First-principles data

| Compound | System | Functional | Remark | Result |
|---|---|---|---|---|
| amorphous InGaZnO4 | O atom (bonded to 3 In and 1 Ga; 3.29 Å from the defect) at an O vacancy (charge 0; the missing O was bonded to 1 In, 1 Ga and 2 Zn; nearest metals Ga at 1.7 Å, Zn at 1.8 Å, Zn at 2.3 Å, In at 2.4 Å and Zn at 3.2 Å) | r2SCAN | not checked against measurements; a learned potential made the glass; with the core hole its sign may differ | initial-state contribution to the O 1s binding energy shift from the average over O atoms in the defect-free film 0.12 eV; initial-state chemical shift of the O 1s XPS binding energy from the same atom's defect-free value 0.00 eV |
| methylated amorphous SiO2 with 2.8 × 10¹⁴ Si-CH3/cm² and 1.4 × 10¹⁴ OH/cm² (SiOCH model) | reaction [C4H10O3Si]H* + RuO4 → [C4H10O3Si]ORuO2(OH)* at a full inhibitor layer of butyltrihydroxysilane (bound by Si(nBu)(OH)3 → SiC4H11O3* + H*; 2.8 per nm²), 1.45 nm² cell, gas at 10 Pa | transition-state theory on HSE06-D3(BJ)//r2SCAN+rVV10 | not checked against measurements; an unconfirmed saddle; its electronic state is in doubt; one patch of a glass that a learned potential made; the slab may have a lower form; with estimated vibrations | activation energy for reaction out of the adsorbed state from the Arrhenius equation at 250 °C 0.85 eV; log10(k/s⁻¹) from the adsorbed state at 250 °C 4.3; decadic logarithm of the reverse reaction rate constant, k in s⁻¹, at 250 °C -6.2; log10 of the gross forward rate per site in s⁻¹ at 250 °C, not corrected for the reverse reaction -3.1 |